Calculated properties

| formula | case | functional | remark | result |
|---|---|---|---|---|
| Ge–Si bond oxidation in Ge(SiH₃)(OH)₂-SiH₃ (SiGe cluster model) by aqueous H₂O₂ | 2 additional explicit water molecules, 1 M etchant, stepwise oxidation | ωB97M-V/SMD//B3LYP-D4 | this method missed its lab check; in ωB97M-V/SMD it lies below a neighboring minimum, so is no barrier from that side | Gibbs energy change at 25 °C on going from the separated reactants to transition state 1 (Si-O formation accompanied by 2 H transfers) 79.2 kJ/mol; Gibbs energy ΔG of transition state 2 (transfer of hydrogen) relative to the infinitely separated reactants at 25 °C 78.3 kJ/mol |
| a-InGaZnO₄ (low density, 5.53 g/cc) | In atom (bonded to 5 O; 3.70 Å from the defect) at interstitial H (charge -1; as H on metal; nearest metals Zn at 1.6 Å, Zn at 1.7 Å, Zn at 2.9 Å, Zn at 3.1 Å and In at 3.3 Å) | HSE06 on r²SCAN geometries | such values missed their lab check, which had only other elements; a learned potential made the glass; usually not the lowest form at this charge | C_Q (e²qQ/h) of ¹¹⁵In 301 MHz |